Formula; Space group; Case; Method; Remark; Theoretical band gap E_g [eV]
NiPdCoCr3; P4mm, #99; -; GGA-PBE; doubtful; 0.0
AgLi2Sb; F-43m, #216; -; GGA-PBE; -; 0.2
ordered W0.5Mo0.5Te2; P-6m2, #187; +1.5% (0001) biaxial strain; GW (G0W0 from PBE); -; 1.0
ordered Sn0.625Ge0.375O; Cm, #8; at 1 GPa; HSE06@PBE; -; 2.1